{"compound": "VHf2NbC4", "space_group": "Pmmm", "system": "-3% biaxial strain in the (001) plane", "method": "r²SCAN", "volume [Å³/atom]": 10.8}
{"compound": "yttrium indium nitride (YIn2N3)", "space_group": "P-3m1", "method": "DFT-LDA", "elastic constant C33 [GPa]": 329.8, "elastic constant C44 [GPa]": 85.20, "Poisson's ratio (Hill average)": 0.274, "longitudinal speed of sound in a polycrystal [km/s]": 6.386, "transverse speed of sound in a polycrystal [km/s]": 3.561, "elastic Debye temperature [K]": 504.8}
{"compound": "ordered AlAs0.5Sb0.5", "space_group": "P3m1", "method": "GGA-PBE", "elastic constant C33 [GPa]": 120.9, "elastic constant C44 [GPa]": 26.23}
{"compound": "Li3PS4", "space_group": "I-42m", "method": "BLYP+D3(BJ)", "volume [Å³/atom]": 18.2}
{"compound": "Nb2CN", "space_group": "P4/nmm", "system": "-1.6% uniaxial strain along [001]", "method": "GGA-PBE", "density of states within about 0.2 eV of the Fermi level [states/eV per atom]": 0.422, "uniaxial stress, positive in tension [GPa]": -10.47}
{"compound": "hexagonal YAlO3", "space_group": "P6_3/mmc", "system": "at 4 GPa", "method": "MACE-MPA-0 (machine-learned potential)", "enthalpy relative to the R32 structure [meV/atom]": -131.5}
{"compound": "CdZn3O4", "space_group": "Amm2", "method": "WC", "remark": "without LO-TO splitting", "top optical phonon [cm-1]": 593}
{"compound": "CdZnSSe", "space_group": "P3m1", "method": "MACE-MPA-0 (machine-learned potential)", "remark": "without LO-TO splitting", "top optical phonon [cm-1]": 255}
{"compound": "tungsten phosphide (WP)", "space_group": "P-6m2", "method": "PET-OMAD-S (machine-learned potential)", "lowest optical phonon at the zone centre (negative if imaginary) [cm⁻¹]": 396.0}
{"compound": "HgZnTe2", "space_group": "R3m", "system": "+1% biaxial strain in the (0001) plane", "method": "DFT-LDA", "calculated band gap [eV]": 0.00}
{"compound": "NbMoCSi", "space_group": "P3m1", "system": "P3m1 order with 57% unlike pairs", "method": "AM05", "remark": "doubtful: it includes the strain energy of another functional's geometry", "energy of formation [eV/atom]": -0.25}
{"compound": "ordered Ta0.5Nb0.5O2", "space_group": "Pmmm", "system": "+1.2% uniaxial strain along [010]", "method": "GGA-PBEsol", "density of states within about 0.4 eV of the Fermi level [states/eV per atom]": 0.410, "uniaxial stress, positive in tension [GPa]": 5.533}
{"compound": "titanium molybdenum nitride (TiMoN2)", "space_group": "P6_3/mmc", "system": "+1% biaxial strain in the (0001) plane", "method": "DFT-LDA", "calculated band gap [eV]": 0.00}
{"compound": "Li2TaPO6", "space_group": "P4/m", "system": "at 8 GPa", "method": "GGA-PBE", "remark": "without LO-TO splitting", "top optical phonon [cm-1]": 967}
{"compound": "ordered Sn0.25Si0.75", "space_group": "P-4m2", "system": "+1.5% biaxial strain in the (001) plane", "method": "DFT-LDA", "calculated band gap [eV]": 0.26}
{"compound": "niobium iron phosphide (NbFeP)", "space_group": "F-43m", "method": "BLYP", "mean electron mass [m_e]": 0.30}